At the PET-OMat-S (machine-learned potential) level, Sr2PH (P3m1) shows a G<sub>VRH</sub> of 11.26 GPa, a Young's modulus E in the Hill approximation of 29.36 GPa, a C<sub>11</sub> of 51.38 GPa, a C<sub>12</sub> of 15.77 GPa, a C<sub>13</sub> of 14.12 GPa and a C<sub>33</sub> of 36.30 GPa.